Computed values

Crystal	Symmetry	System	Method	Remark	Result
Rh(CH$_2$CHCH$_2$)(CO)$_2$* → Rh(CO)$_2$* + CH$_2$CHCH$_2$* on CH$_3$-precovered (5.9 nm⁻²) Al/Rh-terminated RhAl(110)	-	slab area 1.01 × 10⁻¹⁴ cm² per cell	RPBE//rev-vdW-DF2	the barrier may be too high, as the path starts above the reactants' lowest state; the layer rearranges into a higher form than its reference, and a lower one may exist; the saddle is mainly another motion than the bond's breaking; the reactant is unbound in this method, so this means little	E$_{TS}$ − E$_{IS}$, with the adsorbed reactant as initial state 2.11 eV
amorphous Sc2O3	-	one N2 molecule, at one cell's lowest site, centred 2.39 Å from the nearest atom of the undisturbed glass, closest contact N to Sc 2.44 Å	rev-vdW-DF2 on r²SCAN+rVV10 geometries	not checked against measurements; a learned potential made the glass; for the intact gas, which may also react with the glass	ΔE$_{sol}$ (free gas → dissolved state, negative if exothermic) 1.15 eV
substrate-free ZrO$_2$ film 6 cation layers thick, cut parallel to the (010) plane of the non-polar Pbcn crystal	-	indexing cell 5.0 Å × 5.6 Å × 5.2 Å, H$_2$O uptake of 1 per 26 Å² per side	r²SCAN on r²SCAN+rVV10 geometries	not checked against measurements; the Pbcn crystal isn't quite a minimum; it may have no barrier to the lower form; only metastable	formation energy relative to monoclinic P21/c bulk and gas-phase H$_2$O at 0 K 283.1 meV per cation
amorphous-phase InGaZnO$_4$	-	hydroxyl's O at interstitial H (charge +1)	LAK with a full core hole on r²SCAN geometries	such values missed their lab check; a learned potential made the glass; some sites aren't minima in HSE06; some sites include a lasting rearrangement of the glass	shift of the intensity-weighted mean energy of the oxygen K-edge absorption from the same atom's defect-free value, averaged across the 12 sites where the absorber is bound to 1 In and 2 Zn 0.93 eV
bare MgO(100)	-	ordered monolayer of the alcohol C12H26O (R-OH → RO* + H*, R = dodecyl, H* on a surface anion), 4.55 molecules per nm², 2 per cell	rev-vdW-DF2	not checked against measurements; protons moved, so the layer isn't quite the equation's product	ΔE$_{rxn}$ per molecule (vs uncoated surface + gas, negative if favourable) -1.72 eV; areal reaction energy ΔE/A (uncoated surface and gas as reference, ΔE < 0 favorable) -7.8 eV/nm²
restructured low-cristobalite SiO$_2$(101) carrying NH$_2$, after uptake of 3.7 HCl nm⁻²	-	removal of one surface atom as H2O(g), periodic surface cell, 1.63 nm² in area	RPBE//r²SCAN+rVV10	not checked against measurements; an upper bound; the surface is metastable, as it has a lower form	removal energy at the easiest site found, with any ligands taken from the surface 4.60 eV
wurtzite GaN	P63mc	Fe on Ga's site next to Sn on Ga's site, charge 0, spin 2, about Cs symmetry, nucleus: Ga with 4 N at 1.92 to 1.96 Å, 3.26 Å from the atom with the most spin, mean of 2 alike	PBEsol on HSE06 geometries	-	⁶⁹Ga quadrupole coupling constant 5.89 MHz; integrated spin magnetization in the atom's Voronoi volume 0.006 electrons
aqueous-phase scission of the silicon–oxygen bond in Si(OH)$_3$-OSiH$_3$ (a molecular model for SiO$_2$) by H$_3$PO$_4$	-	6 additional explicit water molecules, 1 M etchant, associative pathway, not the lowest path found	PBE0-D3(BJ)/SMD//B3LYP-D4	this method missed its lab check	Gibbs energy of activation at 25 °C taken as the largest increase from the reactants or any preceding minimum 72.8 kJ/mol
reaction intermediate (MoOCl$_3$ + BCl$_3$ → Mo(BCl$_2$O)Cl$_4$, addition, gas phase)	-	spin doublet, holding both the reactant bond and the product bond	r²SCAN-D4//ωB97X-D3(BJ)	not checked against measurements	H$_{rel}$ (298 K, separated reactants as zero) -23.5 kJ/mol
hydroxylated alpha-phase Al$_2$O$_3$ (0001) with 15.3 × 10¹⁴ bridging OH groups per cm²	-	Al atom (in C4H10AlO; bonded to O and C, and to 2 O of the surface) of the adsorbed product of the step O-AlEt2* + H2O2 → O-AlEt(OEt)* + H2O (earlier: AlEt3 monomer binds at O-H and loses Et as C2H6), surface coverage 0.73 nm⁻²	r²SCAN ΔSCF on r²SCAN+rVV10 geometries	not checked against measurements; the product may have lower forms	Al 2p3/2 core-electron binding energy shift (ΔCEBE) from Al attached to 3 C in gaseous Al(C2H5)3 -1.51 eV; initial-state part of the Al 2p3/2 shift (relative to Al bonded to 3 C in gaseous AlEt3) -0.78 eV; final-state (screening) part of the Al 2p3/2 shift (relative to Al bonded to 3 C in gaseous AlEt3) -0.73 eV
dimolybdenum carbide (Mo$_2$C)	Pbcn, #60	yttrium diffusion by exchange with a vacancy, Mo-site substitution plus Mo vacancy, a < c < b cell convention, element-rich limits at the elemental phases or spontaneous vacancy onset, ignoring other compounds	optB86b-vdW on r²SCAN geometries	the same calculation in r2SCAN missed its lab check; diffusion in real samples may be far faster	diffusion activation energy at the equilibrium vacancy concentration under Mo-rich conditions 5.14 eV; diffusion activation energy at the equilibrium vacancy concentration under C-rich conditions 4.86 eV
α-quartz germanium dioxide	-	aluminum-fluorine pair (Al$_{\mathrm{Ge}}$–F$_{\mathrm{O}}$), charge +1, spin 1/2, about C1 symmetry, nucleus: Ge with 4 O at 1.72 to 1.84 Å, 1.84 Å from the atom with the most spin	DD-PBE0 on HSE06 geometries	HSE06, which gave the structure, may spread the hole too far	nuclear quadrupole coupling constant C$_Q$ of ⁷³Ge -57.7 MHz; integrated spin magnetization in the atom's Voronoi volume -0.009 electrons
the product complex of the gas-phase protolysis Rh(Me-amd)(CO)2 + PH3 → Rh(PH2)(CO)2 + HMe-amd	-	singlet; HMe-amd: N,N'-dimethylacetamidine, Me-amd: N,N'-dimethylacetamidinate	ωB97X-D3(BJ)	-	scissile Rh–N bond distance 2.12 Å; Mayer bond order of the reaction's scissile Rh–N bond 0.33; scissile H–P bond distance 2.97 Å; Mayer bond order of the reaction's scissile H–P bond 0.00; Rh–P distance (bond formed in the reaction) 2.36 Å; Mayer bond order of the Rh–P bond formed in the reaction 0.86
interstitial H in amorphous In-Sn-O with an In/Sn atomic ratio of 1/1	-	charge +1 (hydroxyl), O–Sn bond length 2.18 Å, O–In 2.21 and 2.61 Å, H to next O 2.36 Å	r²SCAN	a learned potential made the glass; this method's wavenumbers just missed their lab check	harmonic ν(O-H) 3719 cm⁻¹; O–H distance 0.968 Å; Bader charge of the hydrogen atom 0.58 e
an N dangling bond (backed by two Si and one Ga) near the interface of Si3N4 on the polar faces of GaN	-	1.3 Å into the amorphous Si3N4 from interface 1, the Ga face, (0001), of GaN against Si3N4, total charge +1, reaction: N-H + H on an anion → bare N + H2	r²SCAN	one path at one site in one model; the climb out of an intermediate well exceeds this barrier; more than one step, with one saddle converged; a lower spin state wasn't relaxed; no saddle lies above both ends; not checked against measurements	reverse barrier 0.00 eV
rutile tin dioxide	-	gallium-niobium pair (Ga$_{\mathrm{Sn}}$–Nb$_{\mathrm{Sn}}$), energetically preferred configuration in each charge state	HSEsol	not checked against measurements	lowest principal value of the force dipole tensor at defect charge q = 0 (positive when it dilates the crystal) -12.6 eV; P$_2$ (q = 0), elastic dipole tensor eigenvalue with P$_1$ ≤ P$_2$ ≤ P$_3$ (positive for expansion) -10.9 eV; largest eigenvalue of the defect force-dipole tensor at charge 0 (positive when the defect expands the lattice) -5.3 eV
Ru(0001) with 1 ML of H in fcc sites	-	F atom (bonded to Si; one of 2 alike) of intact adsorbed SiF2, surface coverage 0.99 nm⁻²	PBEsol ΔSCF on r²SCAN+rVV10 geometries	its lab check passed, but had no case like this; a bond of the surface opens	F 1s BE (vs. E$_F$, one-point calibration to experiment) 685.53 eV
reaction Mo(CH2CHCH2)Cp(CO)2* → Mo(cyclo[CCHCHCHCH])(CH2CHCH2)(CO)2* + H* on Mo(321) precovered with 10.8 NH per nm²	-	slab area 1.67 × 10⁻¹⁴ cm² per cell	RPBE//rev-vdW-DF2	the barrier may be far too high, as the top wasn't joined to the reactant; any barrier to entering the layer is left out; no saddle, as the path falls straight to the products	E$_{max}$ of the proposed path vs. gas-phase reactant 1.98 eV
interstitial Rh atom in a-SiOₓ (x = 1.75)	-	total cell charge 0, mean over cells of the lowest-energy site	r²SCAN	the glass is a bond-switching model	total spin moment of the cell 1 Bohr magnetons
surface reaction SiHBr$_3$_ads → SiBr$_3$_ads + H_ads on C54-type TiSi$_2$(131) terminated by both Si and Ti atoms (axis convention a < b < c)	-	-	rev-vdW-DF2	it probably has a faster way to split	transition-state Si–H bond length for the bond being broken 1.59 Å; magnitude of the TS imaginary frequency with the slab atoms held fixed 187 cm⁻¹; net atomic Bader charges summed over the adsorbate in the transition state -0.34 e; zero-point energy contribution to the forward activation barrier -0.07 eV
shorted metal-ferroelectric-metal structure of Pca2_1 Hf$_{0.5}$Zr$_{0.5}$O$_2$(001) with Ti-terminated TiN(111) as top and bottom electrodes	-	8 cation planes thick, ordered alloy, rock-salt TiN strained to fit the film, abrupt single-domain model, polarization counted from cubic fluorite, with W in place of all the outermost cations and 1 O added for each outermost cation at its top interface	PBEsol with a finer k-mesh on r²SCAN+rVV10 geometries	not checked against measurements	E$_{up}$ − E$_{down}$ per unit area -1.20 J/m²
H$_2$* → 2 H* on acac-precovered Ir(211) (2.2 acac/nm²)	-	1.82 nm² cell, acac: acetylacetonate	r²SCAN+rVV10//rev-vdW-DF2	the same calculation in rev-vdW-DF2 missed its lab check on clean surfaces' barriers; it may split as it lands; the saddle is mainly another motion than the bond's breaking	E$_{TS}$ − E$_{IS}$, with the adsorbed reactant as initial state 0.11 eV
a Si vacancy with added 3 H near the interface of pseudomorphic Si0.75Ge0.25 on Si(001)	-	3.4 Å into the Si0.75Ge0.25 from interface 1	r²SCAN	one site in one model; not checked against measurements	passivation reaction energy relative to H$_2$ molecules, with the Fermi level at Si$_{0.75}$Ge$_{0.25}$ midgap (negative if exothermic) -1.65 eV
zinc oxide (ZnO)	-	silver-magnesium pair (Ag$_{\mathrm{Zn}}$–Mg$_{\mathrm{Zn}}$), charge 0, spin 1/2, about C1 symmetry, nucleus: O with 3 Zn at 1.94 Å and 1 Ag at 2.29 Å, 2.29 Å from the atom with the most spin	DD-PBE0 on HSE06 geometries	-	isotropic part of the ¹⁷O hyperfine tensor -10.8 MHz; ¹⁷O anisotropic hfi parameter (A∥ − a)/2 -10.3 MHz; ¹⁷O quadrupole coupling constant 1.06 MHz; integrated spin magnetization in the atom's Voronoi volume 0.058 electrons
Ti-doped Ge (Fd-3m, 3.4×10²⁰ cm⁻³, 0.781 at.% substitutional Ti)	-	regularly spaced neutral dopants, constrained to the pristine r2SCAN cell	r²SCAN	not checked against measurements	computed lattice-strain contribution to the doping-induced band gap change -0.008 eV
rock-salt lead selenide	-	fluorine interstitial, chemical potentials referenced to the elemental phases	HSE	a lower state may be missing; not checked against measurements	formation energy with the Fermi level at midgap -2.19 eV; energetically most favorable charge state, Fermi level halfway between VBM and CBM -1 e; E$_f$(q = -1, E$_F$ = E$_{VBM}$) -1.83 eV
ordered Ga$_{0.125}$Al$_{0.875}$N	Cm, #8	aluminum-site potassium, ordered compound, not a random alloy, Wyckoff site 2a, 4 × N at d$_{avg}$ = 1.90 Å	HSE	-	distance between K and its nearest neighbor N in the -1 charge state 2.30 Å; K off-site displacement, q = -1 0.20 Å; distance between K and its nearest neighbor N in the -2 charge state 2.36 Å; K off-site displacement, q = -2 0.13 Å
diamond cubic Si	Fd-3m	Bi on Si's site next to interstitial Si, net spin 1 μB at charge +2 and 0 μB at charge +1, in a metastable form at charge +1	HSE06 + one-dimensional multiphonon theory	one charge is never the lowest (negative U); it has rearranged away from the named sites; the pair isn't bound at some charges; from an extrapolated curve; such values missed their lab check badly, and real capture can be far faster	hole-capture cross section of the +1 charge state at 300 K, direct multiphonon process 7e-17 cm²; hole-capture cross section of the +1 charge state at 150 K, direct multiphonon process 1.9e-17 cm²; hole-capture cross section of the +1 charge state at 450 K, direct multiphonon process 1.1e-16 cm²; nonradiative hole capture coefficient at 300 K, direct multiphonon emission, for a centre initially in charge state +1 1.1e-09 cm³/s; activation energy of the hole capture cross section near 300 K for charge state +1 0.04 eV
AlN (wurtzite), Ga content 12.5% and Lu content 12.5% of cation sites	-	zero stress, one Al$_{36}$Ga$_6$Lu$_6$N$_{48}$ SQS supercell, coherent switching path through the planar layered-hexagonal structure	r²SCAN+rVV10	-	mean anion–cation relative displacement 1.182 Å; mean effective charge of an anion over its switching displacement -2.98 e
β-gallium oxide	C2/m, #12	titanium-zinc pair (Ti$_{\mathrm{Ga}}$–Zn$_{\mathrm{Ga}}$), charge +1, spin 1/2, on the Ga site with 4 O at a mean 1.84 Å and the Ga site with 6 O at a mean 2.00 Å, about C1 symmetry, nucleus: O with 2 Ga at 1.91 to 2.04 Å and 1 Zn at 1.99 Å, with the most spin	HSE	-	¹⁷O A-tensor eigenvalue of smallest magnitude 44.7 MHz; principal component of A(¹⁷O) with the second-largest magnitude 45.4 MHz; principal component of A(¹⁷O) with the largest absolute value -294 MHz; A$_{iso}$^core(¹⁷O) 97.4 MHz
interstitial oxygen near the interface between amorphous HfO$_2$ and the underlying amorphous InGa$_3$Zn$_2$O$_8$	-	1.1 Å deep in a-InGa$_3$Zn$_2$O$_8$ from interface 1, 1 Hf + 1 O bonded in charge state +2, 1 Ga + 1 Hf + 1 In bonded in charge state -2	HSE	one site in one model; this method missed its lab check	Fermi level above the amorphous HfO$_2$ VBM at which charge states +1 and 0 have equal formation energy 0.88 eV; trap level (+1/0) below E$_C$ of a-HfO$_2$ 4.68 eV
gallium zinc oxide (amorphous, 1 Ga per 1 Zn)	-	O atom (bonded to 1 Ga and 2 Zn; 3.07 Å from the defect) at an O vacancy holding one H (charge -1; as H on metal; the missing O was bonded to 1 Ga and 2 Zn; nearest metals Ga at 1.7 Å, Zn at 2.0 Å, Zn at 2.3 Å, Zn at 2.8 Å and Ga at 3.6 Å)	r²SCAN	such values missed their lab check; a learned potential made the glass; it may ionize in a larger cell; metals trap two of the electrons	¹⁷O NMR quadrupolar coupling parameter C_Q 3.63 MHz; η$_Q$ 0.44